compound  case  theory  remark  log10 of the net rate per site in s⁻¹, ignoring competing reactions (150 °C)  log10 of the net rate per site in s⁻¹, ignoring competing reactions (250 °C)  log10 of the net rate per site in s⁻¹, ignoring competing reactions (350 °C)  log10 of the net rate per site in s⁻¹, ignoring competing reactions (450 °C)
OH-terminated amorphous HfO$_2$ (6.7 OH nm⁻²)  reaction C6H6O3P* + H* → C6H6 + HO3P* at a full inhibitor layer of phenylphosphonic acid (bound by PhPO3H2 + OH* → PC6H5O3* + H* + H2O; 3.3 per nm²), supercell area of 1.19 nm²  transition-state theory on optB88-vdW//r²SCAN+rVV10  r2SCAN+rVV10 missed its lab check on layers' densities and losses; one patch of a glass that a learned potential made; other bonds change too; the loss may only thin the layer  -13.5  -8.4  -5.0  -2.5